First-principles data

At the r2SCAN-D4//ωB97X-D3(BJ) level, the gas-phase dissociative ionization e⁻ + CoCl2(NHMe2) → CoCl(NHMe2) + Cl⁺ + 2 e⁻ (remark: not checked against measurements) shows a thermodynamic threshold energy at 0 K of 16.80 eV.
At the BEEF-vdW on rev-vdW-DF2 geometries level, an ordered monolayer of the thiol C2H6S (R-SH → RS* + ½ H2, R = ethyl) on bare Ag(111) substrate (surface density 4.63 molecules per nm², 1 in each cell) (remark: this kind of calculation missed its lab check; without the metal adatoms that real thiolates bind; such changes were mostly too negative) shows a work-function modification Δϕ due to the coating of -0.46 eV.
At the optB88-vdW//rev-vdW-DF2 level, the reaction Ti(N(CH3)2)2Cl2(g) + 13 AlH(CH3)2(g) → Al3Ti(s) + 2 Al(N(CH3)2)(CH3)2(g) + 6 Al(CH3)3(g) + 2 Al(CH3)2Cl(g) + 13/2 H2(g) (remark: this method missed its lab check, putting depositions too far uphill) shows a reaction energy (electronic) of -6.29 eV, a reaction Gibbs energy at 200 °C with all gaseous species at partial pressures of 1 bar of -6.07 eV, a reaction Gibbs energy at 300 °C with all gaseous species at partial pressures of 1 bar of -6.09 eV and a reaction Gibbs energy at 400 °C with all gaseous species at partial pressures of 1 bar of -6.11 eV.
According to rev-vdW-DF2//r2SCAN+rVV10, MoF6 on the chlorinated monoclinic HfO2(-111) slab, terminal Cl at 2.3 nm⁻² and bridging Cl at 6.9 nm⁻² (undissociated, 0.76 molecules/nm²) (remark: not checked against measurements) has an adsorption energy (negative if bound) of -0.24 eV.
According to r2SCAN + T-matrix and Boltzmann transport, a substitutional O atom in diamond (C) (1E20 defects/cc, defect charge +2, free-carrier scattering off) (remark: this method missed its lab check on dopants that give free carriers) has an average rate of phonon scattering by defects at 4 THz from bond-stiffness changes alone of 2.0 ns⁻¹, an average rate of phonon scattering by defects at 6 THz from bond-stiffness changes alone of 21 ns⁻¹, an average rate of phonon scattering by defects at 8 THz from bond-stiffness changes alone of 370 ns⁻¹, an average rate of phonon scattering by defects at 12 THz from bond-stiffness changes alone of 77 ns⁻¹, an average rate of phonon scattering by defects at 16 THz from bond-stiffness changes alone of 40 ns⁻¹ and an average rate of phonon scattering by defects at 24 THz from bond-stiffness changes alone of 67 ns⁻¹.
According to PBE0-D3(BJ)//ωB97X-D3(BJ), the gas-phase electron-impact dissociative ionization SnCl3 + e⁻ → Cl⁺ + SnCl2 + 2e⁻ (remark: not checked against measurements) has a thermodynamic threshold energy at 0 K of 14.88 eV.
At the HSE06 on r2SCAN+rVV10 geometries level, a free-standing (110) slab of tetragonal (P42/nmc) ZrO2 with 6 cation layers (HF adsorbed on both surfaces at 2 per 26 Å² each, indexed to lattice parameters 3.6, 3.6 and 5.2 Å) (remark: not checked against measurements) shows a γ_surf (mean of both faces, relative to the crystal and free HF at 0 K) of -0.9 J/m², an E_rel w.r.t. monoclinic P21/c bulk and HF(g) at 0 K of -158.4 meV per cation, a relative energy of the parent bulk polymorph, referenced to bulk monoclinic P21/c of 95.3 meV per cation and a [E(slab + n HF) − E(bare slab) − n E(HF)]/n of -2.234 eV.
According to ωB97M-V//ωB97X-D3(BJ), the gas-phase dissociative ionization e⁻ + AlMe(NEt2) → Al(NEt2) + CH3⁺ + 2 e⁻ (remark: not checked against measurements) has a thermodynamic threshold energy at 0 K of 11.28 eV.